1. SrAs₂O₆ (P6₃/mcm), for T = 300 K: DFT (r2SCAN) lattice thermal conductivity along the a axis 19 W/m·K, b-axis lattice thermal conductivity 19 W/m·K, κ_lat (c axis) 8.1 W/m·K